Calculated properties

1. MnNi7 in No. 225: HSE (remark: without LO-TO splitting) highest phonon wavenumber at q = 0 (without LO–TO splitting) 313 cm⁻¹
2. K2CuIrH6 in P-3m1: r²SCAN (remark: without LO-TO splitting) highest phonon wavenumber at q = 0 (without LO–TO splitting) 1971 cm⁻¹
3. Ta2Si in I4/mcm, +2.4% uniaxial strain along [100]: HSE (remark: without LO-TO splitting) highest phonon wavenumber at q = 0 (without LO–TO splitting) 447 cm⁻¹
4. Ta2WSnTe8 in No. 156: rVV10 (remark: without LO-TO splitting) highest phonon wavenumber at q = 0 (without LO–TO splitting) 217 cm⁻¹
5. MgZnInSn in No. 156: GGA-PBEsol (remark: without LO-TO splitting) highest phonon wavenumber at q = 0 (without LO–TO splitting) 205 cm⁻¹
6. Hf3N2O3 in No. 63: r²SCAN (remark: without LO-TO splitting) highest phonon wavenumber at q = 0 (without LO–TO splitting) 733 cm⁻¹
7. HfNbCr4 in No. 216: r²SCAN (remark: without LO-TO splitting) highest phonon wavenumber at q = 0 (without LO–TO splitting) 388 cm⁻¹
8. Pd2Cl5F3 in No. 8, -2.4% biaxial strain in the (001) plane: CHGNet 0.3.0 (machine-learned potential) (remark: without LO-TO splitting) highest phonon wavenumber at q = 0 (without LO–TO splitting) 493 cm⁻¹
9. MnZnGa in No. 129: r²SCAN (remark: without LO-TO splitting) highest phonon wavenumber at q = 0 (without LO–TO splitting) 251 cm⁻¹
10. NiAs-type TiS, -1.2% uniaxial strain along [1-100]: r²SCAN (remark: without LO-TO splitting) highest phonon wavenumber at q = 0 (without LO–TO splitting) 347 cm⁻¹
11. Ca2SF2 in No. 164, +3% shear strain between [0001] and [1-100]: r²SCAN (remark: without LO-TO splitting) highest phonon wavenumber at q = 0 (without LO–TO splitting) 333 cm⁻¹
12. Pt4SiGe3 in No. 160, on the lattice of Sn4SiGe3: PET-OMAD-S (machine-learned potential) (remark: doubtful: a control may not isolate what it is meant to, or may not be quite as described; without LO-TO splitting) highest phonon wavenumber at q = 0 (without LO–TO splitting) 254 cm⁻¹
13. Tl2CdZnF6 in No. 123, at 8 GPa: GGA-PBEsol (remark: without LO-TO splitting) highest phonon wavenumber at q = 0 (without LO–TO splitting) 585 cm⁻¹
14. RbO2Cl in No. 63, +3.6% shear strain between [001] and [100]: r²SCAN (remark: without LO-TO splitting) highest phonon wavenumber at q = 0 (without LO–TO splitting) 829 cm⁻¹
15. YScSi2 in No. 38, on the lattice of YScGe2: r²SCAN (remark: without LO-TO splitting) highest phonon wavenumber at q = 0 (without LO–TO splitting) 326 cm⁻¹
16. BaIr2Ru in R3m, on the lattice of BaIr2Ni: MACE-MPA-0 (machine-learned potential) (remark: without LO-TO splitting) highest phonon wavenumber at q = 0 (without LO–TO splitting) 161 cm⁻¹